First-principles data

Within DFT-PBEsol, Al2 Pb1 S4 (space group Cccm) (+1% biaxial strain in the (001) plane) is found to have a lattice constant a of 5.976 Å, a lattice constant b of 10.39 Å, a lattice constant c of 10.27 Å, a density of 4.054 g/cm³, a mean distance to the nearest neighbour of 2.375 Å and a shortest distance from Al to its first shell of neighbours of 2.257 Å. As measured, unstrained Al2 Pb1 S4 (tetragonal) has a density of 4.17 g/cm³ (directly measured, not X-ray).